Crystal; Symmetry; Functional; Result
orthorhombic Zn-In-Ga compound Zn2InGa; #63; r2SCAN; "lightness in the CIE L*a*b* color space 94; CIELAB red-green coordinate a* 0.00; CIELAB b* -1; chroma (C*_ab) 1"
monoclinic Sr6AlMo3O14 (strontium aluminum molybdenum oxide); #5; r²SCAN+U; magnetic moment 0.00 μ_B/atom